Crystal, Symmetry, Method, Site-resolved spin magnetic moment of Lu [μ_B], Site-resolved spin magnetic moment of Co [μ_B]
rhombohedral LuCo3, "R-3m, No. 166", r²SCAN+rVV10, 0.24, 1.84